[binary-encounter-Bethe (BEB) theory on G0W0 levels//ωB97X-D3(BJ)] gaseous VOBr, name: bromooxovanadium (remark: not checked against measurements): total EI cross section (70 eV) = 9.66 Å², total EI cross section (100 eV) = 9.45 Å², total EI cross section (200 eV) = 7.67 Å², total EI cross section (500 eV) = 4.63 Å², total EI cross section (1000 eV) = 2.84 Å²
[r²SCAN+rVV10 on rev-vdW-DF2 geometries] bare Ni(111), ordered monolayer of the amine C4H11N (R-NH2 → RNH2*, R = butyl), 3.85 molecules per nm², 1 per cell (remark: this kind of calculation missed its lab check; such changes were mostly too negative): work function change upon coating = -2.70 eV
[RPBE//rev-vdW-DF2] the reaction Ir(cyclo[CCH2CH2CHCHCH2CH2CH])(MeCp)* → Ir(MeCp)* + cyclo[CCH2CH2CHCHCH2CH2CH]* on Ir(111) precovered with 5.0 O per nm², 1.61 nm² cell (remark: an adsorbate's ring lies on the surface, and has nearly left its metal; only an estimate, as no saddle converged): activation energy (Ea) relative to the adsorbed reactant state = 2.07 eV
[HSE06 on r²SCAN geometries] amorphous In-Ga-Zn oxide (In:Ga:Zn = 5:1:3), In atom (with a share of the trapped electrons; neighbours O at 2.08, 2.12, 2.17 and 2.59 Å; nearest metal In at 3.03 Å; 1.7 Å from the defect) at an O vacancy (charge 0; the missing O was bonded to 2 In, 1 Ga and 1 Zn; nearest metals In at 1.7 Å, In at 1.9 Å, Zn at 2.6 Å, Ga at 3.2 Å and Ga at 3.3 Å) (remark: such values missed their lab check, which had only other elements; a learned potential made the glass): ¹¹⁵In NMR quadrupolar coupling parameter C_Q = 162 MHz, asymmetry parameter η of the electric field gradient tensor = 0.22
[RPBE] a Si dangling bond (backed by three O) near the interface of SiO2 on Si0.75Ge0.25(001) strained to Si, 3.6 Å into the amorphous SiO2 from interface 2, total charge 0, reaction: Si-H + H2S → Si-SH + H2 (remark: one path at one site in one model; the products have a lower arrangement; not checked against measurements): reverse activation energy = 1.77 eV, total-energy change from initial to final state = -0.22 eV
[r²SCAN+rVV10] otherwise clean Ge(001)-2×1, strained by −1.5% in its plane, reaction SiH2Cl* → SiH2* + Cl* (decomposition of an adsorbed fragment; the group's Cl moves to a surface Ge atom that is three or more bonds from its site, and its Si atom bonds to a surface Ge atom that is two bonds from its site) at the two atoms of one dimer (Ge-SiH2Cl and Ge-Cl), 2.48 nm² cell (remark: the reference surface relaxed to a lower form): transition-state interatomic distance of the Cl–Ge bond made in the reaction = 2.32 Å, transition-state interatomic distance of the Si–Ge bond made in the reaction = 3.60 Å, TS bond length of the Si–Cl bond that is cleaved = 2.92 Å, lower bound on ν_imag at the transition state = 161 cm-1
[r²SCAN molecular dynamics] bare monoclinic ZrO2(-111), one impact of a neutral 25 eV Ar atom, incident along the normal, aimed at a point 0.1 Å from the highest Zr atom, on a line that passes 1.71 Å from O at the top and 0.10 Å from Zr 0.9 Å below the top, slab at 0 K, depths below the host's highest atom, negative above it (remark: one trajectory, not a mean): ΔPE at 40.9 fs = 4.99 eV, ΔPE at 55.2 fs = 7.65 eV, ΔPE at 67.5 fs = 10.14 eV, ΔPE at 108.3 fs = 13.99 eV, ΔPE at 274.4 fs = 9.15 eV
[r²SCAN molecular dynamics] rearranged form of amorphous Al2O3 with F, one impact of a neutral 25 eV Ar atom, incident along the normal, on a line that passes 1.32 Å from F 0.7 Å above the top and 1.45 Å from Al 0.5 Å below the top, slab at 0 K, depths below the host's highest atom, negative above it (remark: one trajectory, not a mean; a learned potential made the glass): ΔPE at 1.2 fs = -0.02 eV, ΔPE at 7.1 fs = 0.10 eV, ΔPE at 13 fs = 1.09 eV, ΔPE at 19 fs = 3.80 eV, ΔPE at 25.5 fs = 3.28 eV, ΔPE at 32.5 fs = 5.14 eV
[PBE0-D3(BJ)//ωB97X-D3(BJ)] gas-phase protolytic ligand exchange between GaF3 and HN(CH3)2 forming Ga(N(CH3)2)F2 and HF: ΔH_rxn at 298 K = 18.3 kJ mol⁻¹
[r²SCAN on HSE06 geometries] hafnium oxide (HfO2) [Pca21, orthorhombic], Si–O defect pair (Si_Hf–O_i), charge -1, spin 1/2, about C1 symmetry, nucleus: Hf with 8 O at 2.12 to 2.44 Å, 2.26 Å from the atom with the most spin (remark: this charge is never the stable one; the electron may be partly the host's own; the isotropic part lacks core polarization): A_iso(¹⁷⁷Hf) = -16.0 MHz, dipolar ¹⁷⁷Hf hyperfine coupling constant T (A∥ = a_iso + 2T) = -0.85 MHz
[optB88-vdW//rev-vdW-DF2] SiH2I2 adsorbed on Si-terminated tetragonal WSi2(112) precovered with 18.5 W per nm², 1.24 nm² cell (remark: the same calculation in rev-vdW-DF2 missed its lab check on clean surfaces; an adsorbed state may be short-lived; it may split as it lands; the layer is metastable): adsorption energy (negative values indicate binding) = -2.15 eV
[optB86b-vdW on r²SCAN geometries] IrAl [Pm-3m, cubic], Al-site Cr (remark: not checked against measurements): heat of solution of chromium (references: bulk Cr and bulk Al) = 1.80 eV
[r²SCAN-D4//ωB97X-D3(BJ)] gas-phase dissociative ionization e⁻ + Hf(NMe2)3(OiPr) → Hf(NMe2)2(OiPr) + NMe2⁺ (rearranged) + 2 e⁻ (remark: not checked against measurements): thermodynamic threshold energy at 0 K = 9.81 eV
[ωB97M-V/C-PCM//B3LYP-D4] Ti-O bond scission by aqueous HF2⁻ in Ti(OH)3-OSi(OH)3 (a model cluster for Ti silicate), 3 additional explicit H₂O, etchant at 1 mol L⁻¹, path starting with binding of the new group at the metal center (remark: this method missed its lab check; the change with temperature is unreliable; the metal has fewer neighbors than in many solids, so may react far more easily than its film; the metal may hold too few waters; ωB97M-V's barriers on metals are below measured ones; forms with a further bridge, which can be much lower, were left out): log₁₀(k_TST/s⁻¹) per bond (80 °C, [etchant] = 1 M) = 7.2
[r²SCAN+rVV10] Si2N2O (amorphous), reaction Si-N + CH3OH → Si-OCH3 + H-N of one molecule with one Si-N bond, single representative site, d(Si–N) = 1.69 Å, attacked Si coordination: 1 O + 3 N, leaving N coordination: 3 Si, ∠Si–N–Si = 90° and 156° to the breaking bond (remark: not checked against measurements; a learned potential made the glass; other bonds change too): pre-reactive complex energy relative to the separated reactants (free molecule and empty glass) = 1.48 eV
[r²SCAN with half a core hole] amorphous InZnO_x (In/Zn = 2/1), O atom (neighbours In at 2.02 Å (which has 4 O), In at 2.08 Å (5 O), In at 2.32 Å (6 O), In at 2.44 Å (6 O); 2.48 Å from the defect) at an O vacancy (charge +2; the missing O was bonded to 3 In; nearest metals In at 2.3 Å, In at 2.3 Å, In at 2.4 Å, Zn at 3.1 Å and In at 3.6 Å), spectral broadening 1 eV, measured ZnO peak used as the energy calibration standard (remark: not checked against measurements; a learned potential made the glass): O K-edge XAS peak cross-section (1st of 2 peaks) = 1.10 Mb, maximum cross-section σ_max of O K-edge absorption peak 2 of 2 = 0.94 Mb
[HSE06 hybrid DFT] zinc-blende boron nitride, Si–vacancy defect pair (Si_B–V_N), ground-state configuration in each charge state (remark: not checked against measurements): ΔV_rel (q = +2, EF = EV) = 5.0 Å^3, relaxation volume at charge +2, Fermi level at the bottom of the conduction band = 6.1 Å^3, slope of defect formation energy vs. (001) biaxial tensile strain, charge state +2, Fermi level at VBM = -197 meV/%, minimum ∂E_form/∂ε over orientations, uniaxial tension along [110] with lateral relaxation, charge state +2, Fermi level at Ev = -147 meV/%, strain coefficient of the formation energy (tension positive) for uniaxial loading along [110] with free lateral relaxation, most positive over orientations, charge +2, Fermi level at EV = -52 meV/%
[rev-vdW-DF2] TaBr5* → TaBr4* + Br* on Si-terminated TaSi2(10-12) with 11.8 Si/nm² preadsorbed, cell cross-section 1.53 nm^2 (remark: this method missed its lab check on clean surfaces' barriers): activation energy (Ea) relative to the adsorbed reactant state = 0.11 eV, apparent activation energy relative to the gas-phase reactant = -1.42 eV
[r2SCAN meta-GGA] hafnium nitride (HfN) [Fm-3m, cubic], Hf-site Ir: Bader charge on Ir = -0.27 e, magnetic moment on the Ir atom = 0 μB, relaxation volume = 6.1 Å^3, shortest Ir-N interatomic distance = 2.03 Å, shortest Ir-Hf interatomic distance = 2.52 Å
[DFT-LDA] vacancy-compensated Y-doped Pca2₁ HfO2, Y on 6.25% of cation sites and vacancies on 1.56% of O sites, (111) layer under equibiaxial strain of -3%, one Hf30Y2O63 special quasi-random cell, domain-wall-free polarization reversal through the tetragonal phase (remark: not checked against measurements): ferroelectric switching barrier = 38.0 meV per formula unit, energy difference between the reversed and initial states at fixed dopant positions = 18.6 meV per formula unit, Ps along c (ΔP/2) = 54.7 μC/cm²
[LAK on r²SCAN geometries] amorphous In-Ga oxide (In:Ga = 1:5), O atom (bonded to 3 Ga at 1.81 to 2.01 Å), defect-free, quenched sample 8 (remark: such values missed their lab check; a learned potential made the glass): C_Q(¹⁷O) = 4.91 MHz
[rev-vdW-DF2] reaction 2.362 W(s) + CH3CH2OH(g) → 0.02128 W17O47(s) + 2 WC(s) + 3 H2(g) (remark: not checked against measurements): ZPE-uncorrected reaction energy (electronic energies only) = -1.23 eV, Gibbs free energy of reaction at 200 °C and 1 bar partial pressure of each gas = -2.70 eV, Gibbs free energy of reaction at 300 °C and 1 bar partial pressure of each gas = -2.87 eV, Gibbs free energy of reaction at 400 °C and 1 bar partial pressure of each gas = -3.05 eV
[DFT-LDA] tetragonal (P42/nmc) ZrO2 with Zn on 6.25% of the cation sites and W on 6.25% of the cation sites, stress-free, one quasi-random Zr28Zn2W2O64 cell (remark: the same calculation in r2SCAN+rVV10 missed its lab check): ⟨ε^S⟩, static relative permittivity = 44.8, lowest principal clamped static permittivity ε^S = 20.8, intermediate principal value of the clamped static dielectric tensor = 48.7, highest principal static k value at fixed strain = 65.0
[HSE06 hybrid DFT] wurtzite aluminum nitride, Li–Zn defect pair (Li_Al–Zn_Al), charge -1, spin 1, about Cs symmetry, nucleus: N with 3 Al at 1.85 to 1.86 Å and 1 Zn at 2.04 Å, 5.19 Å from the atom with the most spin: p-projected spin magnetization within the atom's PAW sphere = 0.060 electrons